{"formula": "SnCdSe2", "case": "two-dimensional structure, +3% uniaxial strain along a shortest lattice vector, other dimensions held", "xc": "DFT-PBEsol", "remark": "doubtful", "electron affinity χ [eV]": 4.26}
{"formula": "Sb2SeTe2", "case": "two-dimensional structure", "xc": "DFT-PBE", "remark": "doubtful", "electron affinity χ [eV]": 4.77}
{"formula": "HfSnSSe3", "case": "two-dimensional structure, +1.5% biaxial strain in its plane", "xc": "hybrid DFT (HSE06)", "electron affinity χ [eV]": 6.20}
{"formula": "TlGaTe2", "case": "two-dimensional structure", "xc": "DFT-PBE", "remark": "doubtful", "electron affinity χ [eV]": 3.97}
{"formula": "BiSb3Te6", "case": "two-dimensional structure", "xc": "DFT-PBE", "electron affinity χ [eV]": 4.33}
{"formula": "CdCl2", "case": "sheet, +2% biaxial strain in its plane", "xc": "PW91", "electron affinity χ [eV]": 4.35}
{"formula": "ZnAl2Se4", "case": "two-dimensional structure", "xc": "DFT-PBEsol", "electron affinity χ [eV]": 3.56}
{"formula": "Sn2SSe3", "case": "sheet", "xc": "HSE06@PBE", "remark": "doubtful", "electron affinity χ [eV]": 4.99}
{"formula": "Al2SeS", "case": "two-dimensional structure, on the lattice of Ga2SeS", "xc": "HSE06@PBE", "remark": "doubtful", "electron affinity χ [eV]": 3.52}
{"formula": "WCrO6", "case": "sheet", "xc": "DFT-PBEsol", "remark": "doubtful", "electron affinity χ [eV]": 6.94}
{"formula": "Mo2SeS3", "case": "sheet, -1.2% uniaxial strain along a shortest lattice vector", "xc": "DFT-PBEsol", "remark": "doubtful", "electron affinity χ [eV]": 3.80}
{"formula": "WS2", "case": "sheet", "xc": "HSEsol", "electron affinity χ [eV]": 3.80}